HSEsol gives GaIrV6 (space group Pm-3, #200) a density of states N(E) averaged over approximately EF ± 0.4 eV of 0.644 states/eV per atom.
LDA predicts that Y_Sc× in CuAgScY (space group P4mm, #99) (32-atom cell) has a density of states N(E) averaged over approximately EF ± 0.4 eV of 0.844 states/eV per atom.
SCAN gives Ge3Si3C2 (space group Pm, #6) a density of states N(E) averaged over approximately EF ± 0.4 eV of 0.140 states/eV per atom.
PBEsol gives PtRhSr2N (space group P4/mmm, #123) a density of states N(E) averaged over approximately EF ± 0.4 eV of 0.411 states/eV per atom, a VRH shear modulus G of 38.99 GPa, a VRH-averaged elastic modulus E of 101.2 GPa, a c11 of 126.3 GPa, a c12 of 31.37 GPa and a c13 of 40.53 GPa.
PBEsol gives S_Te× (next to 2 Nb and 1 W) in a sheet of WNbS2Te2 (36-atom cell) a density of states N(E) averaged over approximately EF ± 0.4 eV of 0.549 states/eV per atom.
SG4 predicts that Ta_Zr× in TaZr2Hf2Se10 (space group P-3m1, #164) (45-atom cell) has a density of states N(E) averaged over approximately EF ± 0.4 eV of 0.294 states/eV per atom.
HSE06 gives Fe_Rh in RhTiSc (space group P4/nmm, #129) (1 in 8) a density of states N(E) averaged over approximately EF ± 0.4 eV of 0.495 states/eV per atom.
LDA predicts that TiRh2Ni (space group P4/mmm) has a density of states N(E) averaged over approximately EF ± 0.4 eV of 0.922 states/eV per atom.